Formula & Symmetry & System & Functional & Calculated E$_{gap}$ [eV] \\
\hline
HfZr3Mo2Si4 & Amm2 & - & PBEsol+DMFT & 0.00 \\
AgLi2LaBi2 & P-3m1 & - & r²SCAN & 0.32 \\
Co$_{2}$HfSi$_{2}$ & I4/mmm & +2% [110] uniaxial strain & PBEsol & 0.00 \\
Pt$_{2}$FePd & Imm2 & - & PBEsol & 0.00 \\
VWB$_{4}$ & Pmma & - & HSE06 & 0.00 \\
Ag$_{2}$CaGe & Fm$\bar{3}$m & - & HSE06 & 0.00 \\
Ge$_{2}$SeTe & - & isolated sheet, ε$_{biax}$ = -0.75% in plane & GW (G₀W₀@r²SCAN) & 0.83 \\
Sn3SeTe2 & P3m1 & P3m1 order with 33% unlike pairs & HSE06 & 0.00 \\